LDA predicts that zinc blende Ga0.75Sc0.25N with Y on 16.7% of the cation sites (stress-free, one quasi-random Ga28Sc12Y8N48 cell) (remark: the same calculation in HSE06 missed its lab check) has a calculated band gap (counting any defect levels) of 2.22 eV.
HSE06 on r²SCAN geometries gives a Zn atom (neighbours O at 1.93, 1.93, 2.02 and 2.06 Å; nearest metal Ga at 2.85 Å; 5.6 Å from the defect) at an O vacancy (charge +1; the missing O was bonded to 1 Ga and 3 Zn; nearest metals Ga at 1.6 Å, Zn at 2.3 Å, Zn at 2.4 Å, Zn at 2.5 Å and Ga at 3.5 Å) in a-GaZnO (Ga:Zn = 1:2) (remark: a learned potential made the glass; this form is never the stable one in HSE06) a net s spin on the atom (in its PAW sphere) of 0.002 electrons, a net p spin on the atom (in its PAW sphere) of 0.002 electrons and a net d spin on the atom (in its PAW sphere) of 0.001 electrons.
r2SCAN gives Cl at the fcc Cu Σ7 (321)[-111] symmetric tilt GB (one impurity atom per 0.96 nm²) (remark: only its sign was checked against measurements) a Rice-Wang change in the work of separation per solute atom (negative if embrittling) (solute left where the cleavage finds it) of -2.59 eV and a change in the work of separation per area (solute left where the cleavage finds it) of -0.43 J/m².
r²SCAN+rVV10 predicts that a surface O atom (bonded to H and Si, and to Hf of the adsorbate; level with the adsorbate-free surface's top heavy atom) beside the adsorbed product of the step O-HfCl3* + MeNH2 → O-HfCl2(NHMe)* + HCl (earlier: HfCl4 binds at O-H and loses Cl as HCl) on OH-terminated α-cristobalite SiO2(101) bearing 4.9 single Si–OH groups per square nanometer (surface concentration Γ = 0.61 nm⁻²) (remark: the product may have lower forms) has a bond length O-H of 0.97 Å, a bond length O-Si of 1.67 Å and a bond length O-Hf (to the adsorbate) of 2.36 Å.
ωB97M(2)//PBE0-D3(BJ) predicts that the gas-phase reaction Pd(PMe3)2 → Pd(PMe3) + PMe3 (remark: not checked against measurements) has a bond dissociation enthalpy at 298 K of 167.8 kJ/mol.
CCSD(T)//ωB97X-D3(BJ) predicts that the gas-phase dissociative ionization e⁻ + SeCl(OMe) → SeCl⁺ + OCH3 + 2 e⁻ (remark: not checked against measurements) has a thermochemical threshold energy at 0 K of 11.73 eV.
harmonic transition-state theory on RPBE//rev-vdW-DF2 predicts that on-surface decomposition Co(CH3CH(CH3)NCHCNCH(CH3)CH3)* → Co* + CH3CH(CH3)NCHCNCH(CH3)CH3* over Co/Si-terminated CoSi(100) has a log10 of the forward rate constant in s⁻¹ (200 °C) of 3.7, a log10 of the forward rate constant in s⁻¹ (300 °C) of 5.4, a log10 of the forward rate constant in s⁻¹ (400 °C) of 6.6 and a log10 of the backward rate constant in s⁻¹ (300 °C, per site at unit coverages) of 8.4.
r²SCAN+rVV10 predicts that wurtzite AlN with Cr on 16.7% of the cation sites (stress-free, one quasi-random Al40Cr8N48 cell) (remark: this method missed its lab check; the gap is narrow, which makes responses unsure) has an electromechanical coupling kt² of 7.5 %.
binary-encounter-Bethe (BEB) theory on Hartree-Fock orbitals with an ωB97M-V threshold predicts that gaseous VO(OH) (name: hydroxooxovanadium) (remark: not checked against measurements; Hartree-Fock's electronic state may differ from DFT's) has a peak total electron-impact ionization cross section of 7.08 Å² and an electron energy at the peak of the ionization cross section of 92 eV.
r²SCAN on r²SCAN+rVV10 geometries gives intact adsorbed SiH2 on hydroxylated α-Al2O3(0001), with 15.3 bridging OH per nm² (coverage 0.73 per nm²) a shift of the vacuum level by the adsorbate (relative to the adsorbate-free surface) of 0.74 eV.
r²SCAN+rVV10//rev-vdW-DF2 gives H transfer from adsorbed Hacac to the Rh(111) surface to form adsorbed acetylacetonate (Hacac: acetylacetone (enol), acac: acetylacetonate) (remark: the same calculation in rev-vdW-DF2 missed its lab check; the slab's lower magnetic state isn't used) an activation barrier from the adsorbed reactant of 0.82 eV and an energy of the transition state relative to the gas-phase reactant of -1.25 eV.
r²SCAN+rVV10 gives a single Rh adatom on suspended single-layer 1H-MoS2 containing one S vacancy in its upper face, at 4% biaxial tension (adsorbed from above) (remark: this method missed its lab check) a height above the sheet's mid-plane of 1.69 Å.
ωB97M(2)//PBE0-D3(BJ) gives the gas-phase reaction ZnMeI → ZnI + Me (remark: the same calculation in ωB97M-V missed its lab check) a bond dissociation enthalpy at 298 K of 307.8 kJ/mol.
PBEsol predicts that Y- and F-doped o-ZrO2 (Pca2₁), Y on 3.12% of cation sites and F on 1.56% of anion sites (fully relaxed, one Zr31YO63F special quasirandom structure (SQS), single-domain, x_1 along the long axis and x_3 along P, with P referenced to fluorite) (remark: not checked against measurements) has a piezoelectric constant e33 of -1.50 C/m², a piezoelectric constant e31 of -1.52 C/m², a piezoelectric constant e32 of -1.75 C/m², a piezoelectric constant e15 of -0.26 C/m² and a piezoelectric constant e24 of 0.76 C/m².
LDA predicts that Ba-doped monoclinic Hf0.5Zr0.5O2 (P21/c) with Ba on 3.12% of cation sites and charge-compensating vacancies on 1.56% of O sites (zero stress, one Zr16Hf15BaO63 special quasirandom structure (SQS)) (remark: not checked against measurements) has a mean optical permittivity of 5.13.
LDA predicts that Zr-doped SrTiO3 perovskite (1 Zr replacing Ti per 4 f.u.) (P1 phase, (001) film, biaxial strain of +3%, a ≤ b in pseudocubic notation) (remark: not checked against measurements; for one orientation of the dopants) has a lattice constant a of 4.025 Å, a lattice constant b of 4.025 Å, a lattice constant c of 3.820 Å, a volume per formula unit of 61.90 Å³, a mean bond angle at the anions that join octahedra of 163.1 degrees and a largest deviation of a cell angle from 90° of 0.1 degrees.